Computed values

## thortveitite-type manganese pyrophosphate
PBEsol+U results
highest polar LO phonon frequency: 1183 cm-1